Simulation summary

* intermediate 1 for oxidative attack of H₂O₂ on the Ge-Se bond of GeH₂(OH)-SeGeH₃ (GeSe model cluster) in aqueous solution, 3 further explicit waters, etchant at 1 mol/L, multistep oxidation; at this point: with the bond whole after the oxidant has split: B3LYP-D4/C-PCM Ge-Se bond distance (bond to the leaving group) 2.539 Å